We ran rigid-ion Morse (force field) on GeSi3O8 in P-4, No. 81 ((001) plane strained biaxially by +1.6%) (remark: doubtful) and found that its strain energy per atom is 3.417 meV per atom and its average in-plane stress (tensile positive) is 1.862 GPa.
We ran r2SCAN on Hf3Zr3N4O6 in Cm (+3% uniaxial strain along [010], other dimensions held) and found that its strain energy per atom is 11.77 meV per atom and its uniaxial stress (tension positive) is 8.993 GPa.
When high quartz (silica) (uniaxial [1-100] strain of +1.5%) is calculated with non-SCC DFTB (tight binding), the strain energy per atom is 1.135 meV per atom and the uniaxial stress (tension positive) is 1.899 GPa.
When gamma-copper(I) chloride ((110) plane strained biaxially by -0.75%) is calculated with PBE+D3(BJ), the strain energy per atom is 0.414 meV per atom and the average in-plane stress (tensile positive) is -0.360 GPa.
We ran r²SCAN+rVV10 on hexagonal boron nitride (uniaxial [0001] strain of +1%) and found that its strain energy per atom is -0.223 meV per atom and its uniaxial stress (tension positive) is 0.361 GPa.
We ran PET-OMat-S (machine-learned potential) on InGaN2 in P3m1, No. 156 ((0001) plane strained biaxially by -1%) and found that its strain energy per atom is 2.542 meV per atom and its average in-plane stress (tensile positive) is -2.979 GPa.
When Mn3CoNi8 in P4/mmm, No. 123 (+1.12% shear deformation between [001] and [100]) is calculated with MEAM (force field), the strain energy per atom is 0.407 meV per atom and the shearing stress is 1.032 GPa.
We ran MACE-MPA-0 (machine-learned potential) on Ni6MoSi6 in P6/mmm, No. 191 (+2.4% biaxial strain in (0001), no Poisson relaxation) and found that its strain energy per atom is 17.70 meV per atom and its average in-plane stress (tensile positive) is 9.256 GPa.